Calculated properties

At the r2SCAN+D3(BJ) level, the point defect Ca<sub>Sr</sub> in monoclinic Bi<sub>2</sub>SrO<sub>4</sub> (C2/m, monoclinic) (1 out of 4) shows a cell parameter a of 19.23 Å, a b lattice parameter of 4.305 Å, a cell length c of 5.997 Å, an average distance from the dopant site to its 7 nearest neighbors of 2.531 Å and a volumetric strain based on volume per atom of -1.465 %.